Q: What does LAK with a full core hole on r2SCAN geometries give for an O atom (neighbours Ga at 1.93 Å (which has 4 O), In at 2.11 Å (5 O), In at 2.21 Å (6 O), In at 2.24 Å (6 O)) in amorphous indium gallium oxide with an atomic In:Ga ratio of 3:1 (melt-quench model no. 5, without defects, 1 eV smearing, energy calibration from the experimental ZnO peak position) (remark: not checked against measurements; a learned potential made the glass)?
A: The σ_peak (O K-edge absorption, 1st of 2 peaks) is 1.13 Mb and the absolute height of the 2nd of 2 peaks in the oxygen K-edge absorption spectrum is 0.88 Mb.

Task: estimate the r2SCAN with half a core hole result for an O atom (neighbours Ga at 1.84 Å (which has 4 O), Ga at 1.87 Å (4 O), In at 2.15 Å (5 O)) in amorphous mixed oxide of indium, gallium and zinc in the atomic proportions 1:3:2 (melt-quench model no. 6, without defects, 1 eV smearing, energy calibration from the experimental ZnO peak position) (remark: not checked against measurements; a learned potential made the glass).
Answer: σ_peak (O K-edge absorption, 1st of 2 peaks) 0.94 Mb and absolute height of the 2nd of 2 peaks in the oxygen K-edge absorption spectrum 1.31 Mb